Computed values

H/O/TiN(111) with a full O layer on the next-layer N sites and an H:O ratio of 1:3, H sitting on O, reaction O-H* + Ru(PhEt)(Et-chd) → O-Ru(Et-chd)(PhEt·H)* (Ru(PhEt)(Et-chd) = (1-ethyl-1,4-cyclohexadiene)(ethylbenzene)ruthenium), 0.93 nm² supercell by optB88-vdW//r2SCAN+rVV10 (remark: r2SCAN+rVV10 missed its lab check on barriers; a higher saddle may lie on the way; a structure isn't fully relaxed; crowded by its periodic images) → activation barrier (from the adsorbed state) 1.33 eV, transition-state energy (relative to the separated reactants) -0.27 eV
a-HfO2 with a surface OH coverage of 6.7 per nm², reaction C8H11O3Si* + H* → C8H12O3Si at a full inhibitor layer of trimethoxy(phenyl)silane (bound by SiPh(OMe)3 + H* → SiC8H11O2* + CH4O; 2.5 per nm²), 1.19 nm² supercell by rev-vdW-DF2//r2SCAN+rVV10 (remark: r2SCAN+rVV10 missed its lab check on layers' densities and losses; an unconfirmed saddle; one patch of a glass that a learned potential made) → activation barrier 1.10 eV
a-SiO2 with a surface OH coverage of 4.1 per nm², reaction Ir(MeCp)(chd) → Ir(MeCp)* + chd (Ir(MeCp)(chd) = (1,3-cyclohexadiene)(methylcyclopentadienyl)iridium), 1.45 nm² supercell by r2SCAN+rVV10 (remark: this method missed its lab check on barriers; one patch of a glass that a learned potential made; the products lie above the transition state; the slab has a lower form) → activation barrier (from the adsorbed state) 2.17 eV, transition-state energy (relative to the separated reactants) 1.03 eV
W(110) surface covered by half a monolayer of oxygen on triply coordinated sites in a (2×1) pattern, reaction Ru(tmm)(CO)3 → C7H5O3Ru* + H* (by C-H scission, on the surface's metal atoms; Ru(tmm)(CO)3 = tricarbonyl(trimethylenemethane)ruthenium), 1.13 nm² supercell by rev-vdW-DF2//r2SCAN+rVV10 (remark: r2SCAN+rVV10 missed its lab check on barriers; a bond of the adsorbed molecule is much longer than in the gas; a lower, reacted state exists; a structure isn't fully relaxed; the saddle may be that of another motion) → activation barrier (from the adsorbed state) 0.99 eV
clean Co(0001), reaction Mo(PhEt)2 → C16H19Mo* + H* (by C-H scission; Mo(PhEt)2 = bis(ethylbenzene)molybdenum), 1.47 nm² supercell by rev-vdW-DF2//r2SCAN+rVV10 (remark: r2SCAN+rVV10 missed its lab check on barriers; a higher saddle may lie on the way; a lower path may exist; the adsorbed molecule has a nearly broken bond) → activation barrier (from the adsorbed state) 0.46 eV
clean Cu(111), reaction Ru(tmm)(CO)3 → Ru(CO)3* + tmm* (Ru(tmm)(CO)3 = tricarbonyl(trimethylenemethane)ruthenium), 0.88 nm² supercell by r2SCAN+rVV10 (remark: this method missed its lab check on barriers; a lower, reacted state exists; crowded by its periodic images; the saddle covers only part of the step; the saddle may be that of another motion) → activation barrier (from the adsorbed state) 0.21 eV
Si-H/NH-terminated β-Si3N4(0001) (6.0 and 6.0 nm⁻², respectively), reaction N-H* + RuCp2 → N-Ru(C5H5)* + CpH (RuCp2 = bis(cyclopentadienyl)ruthenium), 1.50 nm² supercell by ωB97M-V//r2SCAN+rVV10 (remark: r2SCAN+rVV10 missed its lab check on barriers) → activation barrier (from the adsorbed state) 3.49 eV, transition-state energy (relative to the separated reactants) 2.74 eV
Si(100)-(2×1), with one NH2 and one H on each dimer, and every NH2 on the same side of the row, reaction Ru(tmm)(CO)3 → Ru(tmm)(CO)2* + CO (Ru(tmm)(CO)3 = tricarbonyl(trimethylenemethane)ruthenium), 1.18 nm² cell by ωB97M-V//r2SCAN+rVV10 (remark: r2SCAN+rVV10 missed its lab check on barriers) → activation barrier (from the adsorbed state) 1.66 eV, transition-state energy (relative to the separated reactants) 1.13 eV